Computed values

compound, symmetry, system, functional, electron affinity [eV]
BaPbSi2O6, Cmcm, "(110) surface, ending in Pb over 2 O, from the bulk band edges", r2SCAN, 1.6
CuGaSeS(011) surface, I2_12_12_1, "terminated by S over Ga, from the bulk band edges", r2SCAN, 4.5
BiSb7Te12(001) surface, C2/m, "terminated by 8 Te over BiSb7, from the bulk band edges", HSE06, 4.3
BaTa2V2O11(0001) surface, R-3m, "terminated by half a layer of Ba over O, from the bulk band edges", HSE06, 2.2
iron(III) tantalate(001) surface, P2/c, "terminated by 2 O over FeTa, from the bulk band edges", HSE06, 4.5
MnInGaF6(2-1-14) surface, P312, "terminated by F over MnInGaF4, from the bulk band edges", HSE06, 2.5
BaCu4S3, Cmcm, "(150) surface, ending in half a plane of Cu over BaS3, from the bulk band edges", HSE06, 3.3
MgSc2SnO6(11-20) surface, R3, "terminated by O over 2 O, from the bulk band edges", HSE06, 2.8